Simulation summary

Task: estimate the optPBE-vdW result for AlB2-type VB2 (space group P6/mmm).
Answer: density of states within about 0.4 eV of the Fermi energy 0.426 states/eV per atom

Task: estimate the PBEsol result for CrCo₂Ge (space group Fm3̄m).
Answer: density of states within about 0.2 eV of the Fermi energy 0.614 states/eV per atom, average Fermi velocity 1.930 10⁵ m/s, spin polarisation near the Fermi level 98.52 % and largest atomic spin magnetic moment 2.051 Bohr magnetons

Q: What does SG4 give for the (0001) face of CaMg₃Cu₃ (space group P6₃/m) (d_slab = 10.6 Å)?
A: The density of states within about 0.2 eV of the Fermi energy is 0.427 states/eV per atom.

Q: What does PBEsol give for InGaF₆ (space group R3̄)?
A: The elastic tensor component C33 is 87.85 GPa, the elastic tensor component C44 is 48.73 GPa, the ν (Hill average) is 0.079, the longitudinal wave velocity of the polycrystalline aggregate is 3.769 km/s, the shear sound speed (polycrystalline) is 2.549 km/s and the Debye temperature from elastic wave velocities is 349.4 K.

Q: What does SevenNet-0 (machine-learned potential) give for Sc₂In₃ (space group P4/m)?
A: The enthalpy of formation is -0.43 eV per atom.

Q: What does PBEsol give for the (112̄0) face of IrCo₂AgAl₄ (space group R3̄m) (d_slab = 8.4 Å)?
A: The surface energy per unit area is 1.65 J m⁻².

Task: estimate the HSE06 result for CdIn₄Sb₄S (space group Cm).
Answer: computed largest eigenvalue gap in the neighborhood of the Fermi level 0.217 eV and computed HOMO-LUMO energy gap ΔE_HL 0.217 eV

Q: What does LDA give for Sc₈C₅ (space group C2/m)?
A: The density of states within about 0.4 eV of the Fermi energy is 0.665 states/eV per atom.

Q: What does DD-r²SCANH give for Y₂MnS₄ (space group I4₁/amd)?
A: The computed largest eigenvalue gap in the neighborhood of the Fermi level is 2.441 eV, the computed HOMO-LUMO energy gap ΔE_HL is 2.441 eV and the largest atomic spin magnetic moment is 4.528 Bohr magnetons.

Task: estimate the r2SCAN result for a neutral Hf interstitial in Hf4BC3 (space group Pm-3m) (32-atom cell).
Answer: density of states within about 0.4 eV of the Fermi energy 0.150 states/eV per atom

Q: What does HSE06 give for the point defect Vac(Sc)⁰ in ScVAu₄ (space group P4/mmm) (vs. pure elements, 24 atoms/cell) (remark: doubtful: it includes the strain energy of another functional's geometry)?
A: The defect formation enthalpy ΔH_f is 3.61 eV.

Task: estimate the HSE06 result for a nanosheet of MoTe₂ (space group P6̄m2) (3-layer stack) (remark: doubtful).
Answer: conduction-band effective mass 0.52 m₀

Task: estimate the r²SCAN+D4 result for the (110) face of CsO (space group Cmce) (d_slab = 10.6 Å).
Answer: electron affinity (EA) 0.46 eV

Q: What does WC give for the (110) surface of Ti3MoSi4 (space group Cmc21) (11.7 Å film) (remark: doubtful: it includes the strain energy of another functional's geometry)?
A: The surface energy per unit area is 2.35 J m⁻².

Task: estimate the HSE06 result for Ti₇VSi₈ (space group Pmmm).
Answer: density of states within about 0.4 eV of the Fermi energy 0.448 states/eV per atom

Q: What does r²SCAN+rVV10 give for O substituting for Cl (next to 1 Mg and 2 Mn) in a sheet of Mg2MnCl6 (1 in 18)?
A: The total spin magnetic moment of the cell is 14 Bohr magnetons and the largest atomic spin magnetic moment is 4.551 Bohr magnetons.

Q: What does r2SCAN give for Cr substituting for Ti in corundum-type Ti2O3 (space group R-3c) (25% Cr)?
A: The spin polarisation near the Fermi level is 7.77 % and the total spin magnetic moment of the cell is 2.138 Bohr magnetons.

Task: estimate the DD-r²SCANH result for In2Al5P4Sb3 (space group Cm).
Answer: computed largest eigenvalue gap in the neighborhood of the Fermi level 1.264 eV and computed HOMO-LUMO energy gap ΔE_HL 1.264 eV

Task: estimate the HSE06 result for the point defect V(N)⁰ (site 1 of 4) in Sc₇AlN₈ (space group P2/m) (simulation box of 32 atoms).
Answer: computed HOMO-LUMO energy gap ΔE_HL 0.000 eV

Task: estimate the r2SCAN result for the (112̄0) face of B8 MgTe (d_slab = 10.5 Å).
Answer: ionisation energy 5.61 eV

Task: estimate the r²SCAN+rVV10 result for the point defect Sn(In) (site 1 of 4) in In₄Al₃PAs₆ (space group R3m) (1 in every 12 substituted).
Answer: computed largest eigenvalue gap in the neighborhood of the Fermi level 0.666 eV and computed HOMO-LUMO energy gap ΔE_HL 0.000 eV

Task: estimate the PBEsol result for La₄SOSe₄ (space group Amm2).
Answer: mean atomic volume 25.5 Å³ per atom

Q: What does PBEsol give for the point defect Ni(Nb) in Nb₂O₅ (space group P1̄) (1 in every 8 substituted) (remark: doubtful: it relaxed to a cell whose proportions differ from the given one's by over 8%)?
A: The total spin magnetic moment of the cell is 3 Bohr magnetons and the largest atomic spin magnetic moment is 1.093 Bohr magnetons.

Q: What does SOGGA give for the point defect V(P)⁰ (site 4 of 6) in Ga₂AlP₃ (space group Cm) (simulation box of 36 atoms) (remark: doubtful)?
A: The total spin magnetic moment of the cell is 0.211 Bohr magnetons and the largest atomic spin magnetic moment is 0.027 Bohr magnetons.

Q: What does PBEsol give for Hf5ZrSe8 (space group P1)?
A: The density of states within about 0.4 eV of the Fermi energy is 0.485 states/eV per atom and the mixing energy relative to Zr₃Se₄ and Hf₃Se₄ in the C2/m structure is -2.799 meV atom⁻¹.

Task: estimate the HSE06 result for a neutral H interstitial in Mg2Hf2Ti (space group I4/mmm) (25-atom cell).
Answer: density of states within about 0.4 eV of the Fermi energy 0.495 states/eV per atom

Q: What does LDA give for the (100) surface of BaGaAlTe4 (space group P4/nbm) (8.4 Å film)?
A: The ionisation energy is 5.54 eV.

Q: What does r²SCAN+SOC give for the point defect Ag(In) in PdAu₄In₂ (space group Cmmm) (1 in every 8 substituted)?
A: The density of states within about 0.4 eV of the Fermi energy is 0.341 states/eV per atom.

Task: estimate the LDA result for a (110)-oriented slab of ScZrPtPd (thickness ~9 Å, Ag replacing the outermost Pd atoms).
Answer: density of states within about 0.2 eV of the Fermi energy 0.934 states/eV per atom

Task: estimate the r²SCAN+D3(BJ)-ATM result for the point defect Sb(Se) (next to 1 Cu) in CsLa₂CuSe₄ (space group Cmcm) (1 in every 16 substituted).
Answer: total spin magnetic moment of the cell 1 Bohr magnetons and largest atomic spin magnetic moment 0.227 Bohr magnetons

Q: What does LDA give for Fe4Si3Ge (space group Im-3m) (remark: doubtful: it includes the strain energy of another functional's geometry)?
A: The enthalpy of formation is -0.52 eV per atom.

Q: What does HSE12 give for a sheet of InGa5Se2S4 (space group Cm) (1 layer) (remark: doubtful)?
A: The electron affinity (EA) is 3.57 eV.